- individual tungsten adatom on a two-monolayer pseudomorphic ruthenium film on Cu(111): r²SCAN+rVV10 (remark: not checked against measurements; the adatom is partly embedded, or the surface buckles under it; probably depends on the cell's size; the slab's magnetism may be an artefact; the added element's arrangement is assumed) minimum activation energy for surface diffusion by hopping 0.524 eV
- isolated Au adatom on Ni(100): RPBE (remark: the same calculation in r2SCAN+rVV10 missed its lab check on barriers) minimum activation energy for surface diffusion by hopping 0.457 eV